| Compound | Symmetry | System | Method | Remark | Result |
|---|---|---|---|---|---|
| In4As3P | Pmm2 | Cl_i center | a hydrogen-like model (on r2SCAN+rVV10's band mass) | a hydrogen-like estimate | donor ionisation energy (E_C − E_D) 0.00 eV; ionization energy of the deepest defect level, measured from the nearer band edge 0.00 eV |
| TiSc2O5 | Cmc2_1 | Cu_Ti center | r2SCAN, against HSE06's band edges | - | donor ionisation energy (E_C − E_D) 4.28 eV; acceptor charge transition level referenced to the VBM 1.41 eV; ionization energy of the deepest defect level, measured from the nearer band edge 2.41 eV |
| SnMg2GeN4 | Pmn2_1 | F_i center | r2SCAN, against HSE06's band edges | - | donor ionisation energy (E_C − E_D) 1.93 eV; acceptor charge transition level referenced to the VBM 0.80 eV; ionization energy of the deepest defect level, measured from the nearer band edge 0.80 eV |
| Ga2InAs3 | Cc | Ba_In center | r2SCAN+rVV10, against HSE06's band edges | - | donor ionisation energy (E_C − E_D) 0.73 eV; acceptor charge transition level referenced to the VBM 0.29 eV; ionization energy of the deepest defect level, measured from the nearer band edge 0.29 eV |
| Mg2TeSe | R3m | O_i center | r2SCAN+rVV10, against HSE06's band edges | - | donor ionisation energy (E_C − E_D) 2.53 eV; ionization energy of the deepest defect level, measured from the nearer band edge 1.30 eV |
| Bi4Te3Se3 | R3m | Zn_i center | a hydrogen-like model (on r2SCAN+rVV10's band mass) | a hydrogen-like estimate | donor ionisation energy (E_C − E_D) 0.00 eV; ionization energy of the deepest defect level, measured from the nearer band edge 0.00 eV |
| Cd2GeSiP4 | I-4 | P_i center | r2SCAN, against HSE06's band edges | - | donor ionisation energy (E_C − E_D) 1.01 eV; acceptor charge transition level referenced to the VBM 1.46 eV; ionization energy of the deepest defect level, measured from the nearer band edge 1.01 eV |
| In4Sc2O9 | P-3c1 | O_i center | r2SCAN, against HSE06's band edges | - | donor ionisation energy (E_C − E_D) 2.83 eV; acceptor charge transition level referenced to the VBM 2.55 eV; ionization energy of the deepest defect level, measured from the nearer band edge 1.46 eV |
| YSc2N3 | P-3m1 | interstitial H | a hydrogen-like model (on r2SCAN's band mass) | a hydrogen-like estimate | donor ionisation energy (E_C − E_D) 0.00 eV; ionization energy of the deepest defect level, measured from the nearer band edge 0.00 eV |
| CdMgSi2P4 | I-4 | C_i center | r2SCAN, against HSE06's band edges | - | donor ionisation energy (E_C − E_D) 1.03 eV; acceptor charge transition level referenced to the VBM 1.51 eV; ionization energy of the deepest defect level, measured from the nearer band edge 1.03 eV |
| Mg9Si5 | P63/m | interstitial Li | a hydrogen-like model (on r2SCAN's band mass) | a hydrogen-like estimate | donor ionisation energy (E_C − E_D) 0.00 eV; ionization energy of the deepest defect level, measured from the nearer band edge 0.00 eV |
| CaSi2O5 | P-1 | Zn_i center | r2SCAN, against HSE06's band edges | - | donor ionisation energy (E_C − E_D) 2.53 eV; ionization energy of the deepest defect level, measured from the nearer band edge 2.63 eV |
| Bi2S3 | Pnma | interstitial Fe | r2SCAN+rVV10, against HSE06's band edges | - | donor ionisation energy (E_C − E_D) 0.13 eV; acceptor charge transition level referenced to the VBM 1.88 eV; ionization energy of the deepest defect level, measured from the nearer band edge 0.86 eV |
| Cd2Mg2TeSe3 | C2 | Tl_Cd center | r2SCAN+rVV10, against HSE06's band edges | - | donor ionisation energy (E_C − E_D) 0.87 eV; acceptor charge transition level referenced to the VBM 1.71 eV; ionization energy of the deepest defect level, measured from the nearer band edge 0.87 eV; defect emission peak energy 0.97 eV; classical capture barrier height in the configuration coordinate diagram 0.43 eV |
| YNbO8Se2 | Cmce | Hf_Nb center | r2SCAN, against HSE06's band edges | - | donor ionisation energy (E_C − E_D) 3.03 eV; acceptor charge transition level referenced to the VBM 0.88 eV; ionization energy of the deepest defect level, measured from the nearer band edge 0.88 eV; defect emission peak energy 1.69 eV; classical capture barrier height in the configuration coordinate diagram 0.57 eV |
| monoclinic MoY2O6 | - | H_i center | r2SCAN, against HSE06's band edges | - | donor ionisation energy (E_C − E_D) 0.99 eV; ionization energy of the deepest defect level, measured from the nearer band edge 0.99 eV; formation energy of H_i⁺ at the VBM relative to H2 gas -1.62 eV |